Simulation summary

Compound; Symmetry; Functional; CIE 1976 lightness; CIELAB a* (+ red, − green); CIE 1976 b* coordinate; C*
MgPdAu2; P4/mmm; r2SCAN; 82; 4; 9; 10
ScRhZn₁₁; C2/m; r2SCAN; 79; 3; 1; 3
SrMg₂Au₃; Cmcm; r2SCAN; 85; -2; 5; 5
MgAg₂ZnIn; P3m1; r2SCAN; 83; -1; -6; 6